Q: What does a collision-limit estimate on CCSD(T)//PBE0-D3(BJ) give for the gas-phase reaction BiH2(OH) → BiH2 + OH (remark: not checked against measurements)?
A: The log10 of the upper limit to the high-pressure-limit rate constant (s⁻¹) at 200 °C is -13.3, the log10 of the upper limit to the high-pressure-limit rate constant (s⁻¹) at 300 °C is -8.0 and the log10 of the upper limit to the high-pressure-limit rate constant (s⁻¹) at 400 °C is -4.3.

Task: estimate the RPBE at r2SCAN's lattice result for the Si(N)–Mg(Si) complex in β-Si₃N₄ (charge +3, C1 but nearly Cs symmetry, local vibrational mode: the highest of 2, mainly a stretch of N-Si) (remark: may depend on the cell's size and k-points; may lie within the host's longitudinal optical band).
Answer: harmonic frequency 1130 cm-1

Task: estimate the PBEsol result for boron-doped wurtzite AlN (16.7% of cation sites) with dopants only in alternate basal planes (stress-free, Al40B8N48 cell, single domain) (remark: not checked against measurements).
Answer: C11 369 GPa, C12 130 GPa, C13 114 GPa, C33 383 GPa and C44 118 GPa

Q: What does r2SCAN+rVV10 give for a (111)-cut slab of r-phase (R3) HfO₂ with 5 cationic layers and vacuum on both sides (indexed on a 5.1 × 5.1 × 5.1 Å cell, with 1 × (F⁻ added on the positive face and O replaced by F on the negative face) per 44 Å² cell) (remark: not checked against measurements; it may have no barrier to the lower form; only metastable)?
A: The average M–O_4c bond length on the negative polar face is 2.16 Å and the average Bader charge of O bonded to 4 cations at the negative polar face is -1.33 e.

Q: What does ωB97M-V/SMD//B3LYP-D4 with 12 explicit outer waters and a learned potential's vibrations give for the aqueous conversion of [AsCl3(H2O)] (seesaw, singlet) to [AsCl3(H2O)2] (square pyramidal, singlet) (balanced by liquid water) (remark: not checked against measurements; unsure by about 10 kJ/mol)?
A: The standard Gibbs free energy change at 25 °C is 6.0 kJ/mol.

Q: What does CCSD(T)//ωB97X-D3(BJ) give for the gas-phase ion-pair formation e⁻ + BHMe2 → BMe2⁺ + H⁻ + e⁻ (remark: not checked against measurements)?
A: The thermochemical onset at 0 K is 9.77 eV.

Task: estimate the PBE0-D3(BJ)//ωB97X-D3(BJ) result for dissociative electron attachment to gas-phase GaCl₂Br yielding Br⁻ and GaCl₂ (remark: not checked against measurements).
Answer: thermochemical onset at 0 K 0.25 eV

Task: estimate the optB88-vdW//rev-vdW-DF2 result for Al/Co-terminated CoAl(110) with adsorbed CH₃N(C)CH₂CHNC (remark: the same calculation in rev-vdW-DF2 missed its lab check).
Answer: formation energy relative to CH₄(g), NH₃(g) and H₂(g) 5.63 eV

Q: What does rev-vdW-DF2//r2SCAN+rVV10 give for the reaction MoO2Cl2 → MoO2Cl* + Cl* at a full inhibitor layer of ethanethiol (bound by EtSH → C2H5S* + ½ H2; 5.9 per nm²) on bare Mo(110) (1.54 nm² cell) (remark: not checked against measurements)?
A: The E(adsorbed products) − E(separated reactants) is -1.85 eV.

Q: What does ωB97M-V//ωB97X-D3(BJ) give for the dissociation of ZnCl₂(OH₂) into ZnCl(OH₂) and Cl in the gas phase (remark: not checked against measurements)?
A: The 0 K bond dissociation energy is 4.58 eV.

Task: estimate the harmonic transition-state theory on RPBE//rev-vdW-DF2 result for CHCHCHCHCHC* → CHCHCH* + CHCHC* on N/Ti-terminated TiN(100) (remark: the saddle has no imaginary mode on a rigid slab).
Answer: log10 of the forward rate constant in s⁻¹ at 200 °C -9.5, log10 of the forward rate constant in s⁻¹ at 300 °C -5.7, log10 of the forward rate constant in s⁻¹ at 400 °C -3.0 and log10 of the site-normalized backward rate constant in s⁻¹ at unit coverages, 300 °C 3.4

Task: estimate the PBEsol result for a 5-atom Mo cluster adsorbed on Si(111) whose top Si atoms each carry one CH₃ (lowest form found, unreacted with the surface) (remark: the same calculation in r2SCAN+rVV10 missed its lab check; an atom lies within the surface; includes the cost of raising sunken adatoms to the surface; rests on an intact structure that is metastable against reacting with the surface).
Answer: per-atom dissociation energy of the supported cluster into isolated adatoms 0.22 eV

Q: What does rev-vdW-DF2 give for the reaction cyclo[CCCHCHCH]* → CCHCHCHC* on Si/Ti-terminated C54-TiSi2(131) (axes a < b < c) (remark: not checked against measurements)?
A: The reaction energy with each species adsorbed separately is 0.48 eV.

Task: estimate the PBEsol ΔSCF on r2SCAN+rVV10 geometries result for a Si atom (in H8NSi3; bonded to 2 H and N, and to O of the surface) of reacted trisilylamine (split into H8NSi3 (on O and Zn) and H (on Ga)) on bare amorphous InGaZnO₄ substrate (coverage 0.86 per nm²) (remark: its lab check passed, but had no case like this; one small patch, and a learned potential made the glass; other products may be lower).
Answer: Si 2p3/2 XPS peak position on a binding-energy scale zeroed at the adsorbate-free surface's vacuum level and calibrated with one measured line 107.49 eV

Q: What does rev-vdW-DF2 give for gaseous AlC6H16NO in the saturated vapor over solid Al2(dmae)2(Me)4 (molecular crystal, space group Pccn, 4 formula units per primitive cell, hypothetical packing copied from the In analogue) (remark: this method missed its lab check on differences between like compounds; melting and decomposition are ignored; this method overstates metal-organics' vapor pressures, on average over tenfold; this functional's sublimation energies depend on the pseudopotentials)?
A: The mole fraction at the temperature giving a vapor pressure of 1 Torr is 0.010.

Task: estimate the r²SCAN result for an O atom (bonded to 1 In and 3 Zn; 3.72 Å from the defect) at an O vacancy (charge +2; the missing O was bonded to 3 In and 1 Zn; nearest metals In at 2.3 Å, Zn at 2.5 Å, In at 2.7 Å, In at 3.2 Å and In at 3.3 Å) in amorphous In-Zn-O with In:Zn = 1:2 (remark: not checked against measurements; a learned potential made the glass; without the cell's charged background, about 0.2 eV higher per unit of positive charge; with the core hole its sign may differ).
Answer: initial-state O 1s core-level shift (CLS) from the mean O binding energy in the defect-free film 0.20 eV and initial-state chemical shift of the O 1s XPS binding energy from the same atom's defect-free value 0.05 eV

Task: estimate the r2SCAN with half a core hole result for an O atom (neighbours Zn at 2.00 Å (which has 4 O), In at 2.17 Å (5 O), In at 2.27 Å (5 O), In at 2.28 Å (5 O); 2.82 Å from the defect) at an O vacancy (charge +2; the missing O was bonded to 1 In, 1 Ga and 2 Zn; nearest metals Zn at 1.8 Å, In at 2.3 Å, Zn at 2.5 Å, Zn at 3.0 Å and Ga at 3.1 Å) in amorphous In-Ga-Zn oxide (In:Ga:Zn = 1:1:2) (1 eV broadening, energy scale calibrated to ZnO's measured peak) (remark: such values missed their lab check; a learned potential made the glass; includes a lasting rearrangement of the glass).
Answer: oxygen K-edge XAS onset (0.25 Mb cross-section threshold) 531.12 eV, center of mass of the O K-edge XAS spectrum between 528 and 548 eV 538.18 eV, location of the 1st of 4 maxima in the O K-edge absorption cross-section 532.8 eV, O K-edge absorption peak energy (2nd of 4 peaks) 534.3 eV, O K-edge XAS peak energy E_peak (3rd of 4) 536.8 eV and X-ray absorption peak energy Ep (O K edge, 4th of 4 peaks) 540.5 eV

Task: estimate the LDA result for the tetragonal polymorph of HfO₂ (P42/nmc) with 12.5% of its cation sites taken by Sc and 12.5% by Nb (stress-free, one quasi-random Hf24Sc4Nb4O64 cell) (remark: the same calculation in r2SCAN+rVV10 missed its lab check; the tetragonal cell is distorted, and is tetragonal only on average).
Answer: mean static relative permittivity at constant strain 45.9, lowest eigenvalue of the clamped static dielectric tensor 20.2, middle principal static relative permittivity at fixed strain 48.5 and maximum principal static dielectric constant, strain-clamped 69.0

Task: estimate the PBEsol on r2SCAN+rVV10 geometries result for C dopant on the N sublattice at the (101̄0)-plane 180° domain wall in wurtzite AlN (the zigzag inversion boundary IDB*, at +4% biaxial strain across the polar axis, charge -1, one defect per 94 Å² of wall, wall moving held flat) (remark: not checked against measurements).
Answer: intrinsic domain-wall motion barrier (no defect) for the same wall area 1.765 eV

Q: What does rev-vdW-DF2 give for *CH₃C + *O → *CH₂C + *OH on Rh(111) (remark: this method missed its lab check)?
A: The activation barrier from reactants adsorbed at infinite separation is 1.47 eV.

Q: What does r2SCAN+rVV10 give for Ta_2 cluster on the clean α-Al₂O₃(0001) surface (unreacted with the surface) (remark: this method missed its lab check)?
A: The energy of the heaped or upright form less the flat-lying form is 0.82 eV.

Q: What does PBEsol + Landauer transport give for Co at the Σ13 (510)[001] symmetric tilt grain boundary in fcc Cu (substituting for Cu, 1.02 solute atoms per nm²) (remark: the same calculation in r2SCAN missed its lab check on pure metals' clean boundaries; the functionals differ widely on the added resistance; what a magnetic solute adds depends strongly on the functional; may not be converged)?
A: The specific resistance of the spin-up channel is 0.235 fΩ m² and the spin-down areal resistance is 0.505 fΩ m².

Task: estimate the ωB97M-V//ωB97X-D3(BJ) result for the dissociation of rearranged WOS₂⁺ into WOS⁺ and S in the gas phase (remark: not checked against measurements).
Answer: 0 K dissociation energy 3.78 eV

Q: What does LAK on r2SCAN geometries give for an H atom (of a hydroxyl; nearest O at 0.979 and 1.80 Å; its O has In at 2.17 Å (which has 6 O), In at 2.29 Å (7 O), In at 2.31 Å (5 O)) at interstitial H (charge -1; as a hydroxyl; nearest metals In at 2.4 Å, Ga at 2.5 Å, In at 2.5 Å, In at 2.7 Å and Ga at 3.0 Å) in amorphous In-Ga-O with In:Ga = 1:1 (remark: such values missed their lab check, which had only other elements; a learned potential made the glass; metals trap two of the electrons, and in HSE06 such forms are almost never as stable as charge +1; includes a lasting rearrangement of the glass)?
A: The nuclear quadrupole coupling constant C_Q of ²H is 0.246 MHz and the EFG tensor asymmetry is 0.08.

Task: estimate the ωB97X-D3(BJ) result for gaseous tBuF (name: tert-butyl fluoride).
Answer: distance between bonded carbon and hydrogen atoms 1.100 Å, carbon–carbon bond length 1.524 Å and distance between bonded carbon and fluorine atoms 1.416 Å

Task: estimate the scalar-relativistic r2SCAN result for the As–Pd pair (neutral atoms, isolated) (lowest electronic state found, classical scattering by the repulsive part of the potential, As striking Pd at rest, by laboratory energy) (remark: not checked against measurements).
Answer: nuclear stopping cross section per target atom at a projectile energy of 170 eV 362 eV Å², nuclear stopping cross section per target atom at a projectile energy of 511 eV 713 eV Å², nuclear stopping cross section per target atom at a projectile energy of 1704 eV 1300 eV Å² and nuclear stopping cross section per target atom at a projectile energy of 5112 eV 2060 eV Å²

Task: estimate the PBEsol on HSE06 geometries result for a V(N) center in sinoite (Si₂N₂O) (charge -2, spin 1/2, about C1 symmetry, nucleus: N with 3 Si at 1.70 to 1.80 Å, 3.88 Å from the atom with the most spin).
Answer: ¹⁴N isotropic hyperfine coupling constant 27.4 MHz, nitrogen-14 anisotropic hyperfine parameter (A∥ − a)/2 1.44 MHz, CQ(¹⁴N) -2.06 MHz and atomic spin population (Voronoi partitioning) 0.046 electrons

Q: What does r²SCAN give for a Ga atom (bonded to 4 O at 1.80 to 1.98 Å) in amorphous Ga-Zn-O with Ga:Zn = 5:1 (defect-free, quenched sample 2) (remark: such values missed their lab check; a learned potential made the glass; the sign means little, as η is near 1)?
A: The ⁷¹Ga quadrupolar coupling constant C_Q is 24.4 MHz and the EFG tensor asymmetry is 0.96.

Task: estimate the PBEsol result for TiO₂ (rutile) ((111) film clamped to the lattice of WO2, space group C2/c, the ideal rutile cell's axes a ≤ b, single domain at 0 K and fixed strain) (remark: the same calculation in r2SCAN+rVV10 missed its lab check; undoped rutile TiO2 comes out much too soft).
Answer: smallest eigenvalue of the static dielectric tensor 42.9, intermediate principal static dielectric constant 104 and largest principal static dielectric constant 168

Q: What does r²SCAN give for an O atom (bonded to 2 In and 1 Zn; 3.76 Å from the defect) at an O vacancy holding two H (charge +2; as one H on metal and a hydroxyl; the missing O was bonded to 4 In; nearest metals In at 1.9 Å, In at 2.2 Å, In at 2.3 Å, In at 2.3 Å and Zn at 3.5 Å) in amorphous In-Zn-O with In:Zn = 1:1 (remark: not checked against measurements; a learned potential made the glass; without the cell's charged background, about 0.2 eV higher per unit of positive charge; with the core hole its sign may differ)?
A: The initial-state O 1s core-level shift (CLS) from the mean O binding energy in the defect-free film is 0.08 eV and the initial-state chemical shift of the O 1s XPS binding energy from the same atom's defect-free value is 0.03 eV.

Q: What does binary-encounter-Bethe (BEB) theory on Hartree-Fock orbitals with an ωB97M-V threshold give for gaseous HfEt(NMe2) (name: (dimethylamido)(ethyl)hafnium) (remark: not checked against measurements; Hartree-Fock's electronic state may differ from DFT's; the spin-orbit correction may lower a closed shell slightly too much)?
A: The total cross section for ionization by electron impact at 8 eV is 1.02 Å², the total cross section for ionization by electron impact at 10 eV is 2.12 Å², the total cross section for ionization by electron impact at 12 eV is 3.43 Å², the total cross section for ionization by electron impact at 15 eV is 5.43 Å², the total cross section for ionization by electron impact at 20 eV is 9.38 Å² and the total cross section for ionization by electron impact at 30 eV is 14.7 Å².

Task: estimate the HSE06 on r2SCAN geometries result for Si-site-doped SiGe (F-43m) with 7.3×10²⁰ Bi atoms per cm³ (3.12% of that sublattice) (ordered alloy, periodic array of neutral dopants, at the undoped r2SCAN lattice, no spin-orbit coupling) (remark: this method missed its lab check; the Fermi level is uncertain).
Answer: Fermi energy referenced to the VBM 1.236 eV